DFT results

- polar Pca2₁ HfO2 containing Ca on 3.12% of cation sites together with compensating O-site vacancies on 1.56% of O sites, relaxed lattice parameters and positions (zero stress), one Hf31CaO63 SQS, no configurational averaging: r²SCAN mean static permittivity (at fixed strain) 21.5, static permittivity along the long axis a (at fixed strain) 19.2, static permittivity along b (at fixed strain) 23.0, static permittivity along the polar axis c (at fixed strain) 22.5
- gaseous HfF3, p = 10 Pa, p(N2) = 100 Pa: unimolecular rate theory on r²SCAN-D4//PBE0-D3(BJ) (remark: the same calculation in ωB97M-V missed its lab check on main-group rates) log10 of an upper bound on the total one-step unimolecular decomposition rate in s⁻¹ (100 °C) -78.9, log10 of an upper bound on the total one-step unimolecular decomposition rate in s⁻¹ (200 °C) -59.3, log10 of an upper bound on the total one-step unimolecular decomposition rate in s⁻¹ (300 °C) -46.7, log10 of an upper bound on the total one-step unimolecular decomposition rate in s⁻¹ (400 °C) -37.8
- BH3* dissociation to BH2* + H* at the (111) surface of iridium: r²SCAN+rVV10//rev-vdW-DF2 (remark: the same calculation in rev-vdW-DF2 missed its lab check; the saddle is mainly another motion than the bond's breaking; further bonds break past the saddle) activation barrier from the adsorbed reactant 0.02 eV, energy of the transition state relative to the gas-phase reactant -3.19 eV
- BaTiO3 in P4mm, tetragonal perovskite structure, in tension along [110], other stresses relaxed: RPBE (remark: not checked against measurements; in r2SCAN the structure is unstable, or nearly so, even before it's strained; another distortion may set in much earlier; earlier instabilities weren't tested) engineering tensile strain at the peak stress 42.5 %
- amorphous In-Ga-Zn oxide (In:Ga:Zn = 5:1:6), O atom (neighbours Zn at 2.01 Å (which has 5 O), In at 2.12 Å (6 O), In at 2.17 Å (6 O), In at 2.23 Å (5 O); 2.52 Å from the defect) at an O vacancy holding two H (charge 0; as two H on metals; the missing O was bonded to 1 In, 1 Ga and 1 Zn; nearest metals Zn at 1.9 Å, Ga at 1.9 Å, In at 2.3 Å, Zn at 3.4 Å and Zn at 3.5 Å): HSE06 ΔSCF on r²SCAN geometries (remark: not checked against measurements; a learned potential made the glass) core-level O 1s binding-energy shift (relative to its element's mean in the defect-free film) -0.37 eV
- amorphous SiO2 with 4.1×10¹⁴ OH/cm², bis(ethylcyclopentadienyl)ruthenium adsorbed on a full inhibitor layer of benzotriazole (bound by benzotriazole + OH* → C6H4N3* + H2O; 2.1 per nm²), less one molecule per cell,, 1.45 nm² of surface per supercell: transition-state theory on rev-vdW-DF2//r²SCAN+rVV10 (remark: not checked against measurements; a better pose may have been missed; one patch of a glass that a learned potential made; the reference layer relaxed to a lower form; the slab has a lower form; with estimated vibrations) Arrhenius activation energy of molecular desorption (250 °C) 0.69 eV, log10 of the rate constant of molecular desorption in s⁻¹ (150 °C) 10.0, log10 of the rate constant of molecular desorption in s⁻¹ (250 °C) 11.6, log10 of the rate constant of molecular desorption in s⁻¹ (350 °C) 12.7
- CHCHC* → CHC* + CH* on Al-terminated RuAl(100): harmonic transition-state theory on optB88-vdW//rev-vdW-DF2 (remark: the same calculation in rev-vdW-DF2 missed its lab check on barriers) log10 of the forward rate constant in s⁻¹ (200 °C) -5.2, log10 of the forward rate constant in s⁻¹ (300 °C) -1.9, log10 of the forward rate constant in s⁻¹ (400 °C) 0.4, log10 of the backward rate constant in s⁻¹ (300 °C, per site at unit coverages) 5.9
- L10 PtHg, r2SCAN-relaxed structure: r²SCAN + Boltzmann transport with a constant mean free path (remark: not checked against measurements) transverse orbital magnetoresistance Δρ/ρ (averaged over three axes, with field times mean free path at 100 T nm) 0.45 %, transverse orbital magnetoresistance Δρ/ρ (averaged over three axes, with field times mean free path at 1000 T nm) 16 %, longitudinal orbital magnetoresistance Δρ/ρ (averaged over three axes, with field times mean free path at 100 T nm) 0.095 %, longitudinal orbital magnetoresistance Δρ/ρ (averaged over three axes, with field times mean free path at 1000 T nm) 1.8 %
- conversion of adsorbed CH3C(O)2CHC(CH3)O and adsorbed oxygen into adsorbed CH3C(O)2CHC(CH2)O and adsorbed OH on Mo(111): r²SCAN+rVV10//rev-vdW-DF2 (remark: not checked against measurements) reaction energy (each species adsorbed separately) 0.23 eV
- IrAl in Pm-3m, (110) surface: r²SCAN+rVV10//rev-vdW-DF2 (remark: not checked against measurements) work function 5.14 eV
- baddeleyite-type HfO2, nitrogen interstitial defect, charge 0, spin 1/2, about C1 symmetry, nucleus: O with 4 Hf at 2.16 to 2.25 Å, 2.76 Å from the atom with the most spin: r²SCAN on HSE06 geometries quadrupole coupling eQVzz/h of ¹⁷O -0.78 MHz, net spin on the atom (in its Voronoi cell) 0.030 electrons
- tetragonal (P42/nmc) HfO2 co-doped with Al on 3.12% and Gd on 3.12% of the cation sites, with compensating vacancies on 1.56% of the O sites, relaxed lattice parameters and positions (zero stress), one Hf30AlGdO63 SQS, no configurational averaging: HSE (remark: not checked against measurements; the tetragonal cell is distorted, and is tetragonal only on average; 4f levels left out) theoretical band gap (counting any defect levels) 6.12 eV
- AlN, silicon on the nitrogen site, charge +2, spin 3/2, about C3v symmetry, nucleus: Al with 4 N at 1.86 to 1.90 Å, 4.9 Å from the atom with the most spin, mean of 6 alike: HSE quadrupole coupling eQVzz/h of ²⁷Al -3.64 MHz, field-gradient asymmetry η 0.56, net spin on the atom (in its Voronoi cell) 0.006 electrons, net p spin on the atom (in its PAW sphere) 0.003 electrons, net d spin on the atom (in its PAW sphere) 0.002 electrons
- substitutional N at the O site in low-density amorphous InGaZnO4 (ρ = 5.24 g/cm³): HSE (remark: a learned potential made the glass; not checked against measurements, and a related check on crystals missed; a single hole may be bound too weakly) standard deviation over sites of the transition level (+1/0) 0.37 eV, standard deviation over sites of the transition level (0/-1) 0.35 eV, standard deviation over sites of the transition level above valence band (+1/0) 0.37 eV, standard deviation over sites of the transition level above valence band (0/-1) 0.36 eV
- (Sc, Ta) co-doped SrHfO3 perovskite (1 Sc and 1 Ta on Hf sites per 8 f.u.), most favorable arrangement found, cell and ions relaxed, space group P-1, referred to pseudo-cubic axes a ≤ b ≤ c: GGA-PBEsol (remark: the same calculation in r2SCAN+rVV10 missed its lab check) soft-mode frequency along a 129 cm-1, soft-mode frequency along b 135 cm-1, soft-mode frequency along c 135 cm-1, soft-mode share of the ionic permittivity along a 0.21, soft-mode share of the ionic permittivity along b 0.14, soft-mode share of the ionic permittivity along c 0.10
- gaseous Rh(N2)⁺, triplet, cation of: (dinitrogen)rhodium: ωB97X-D3(BJ) harmonic wavenumber (mode 1 of 4 in ascending order) 224 cm-1, harmonic wavenumber (mode 2 of 4 in ascending order) 225 cm-1, harmonic wavenumber (mode 3 of 4 in ascending order) 245 cm-1, harmonic wavenumber (mode 4 of 4 in ascending order) 2497 cm-1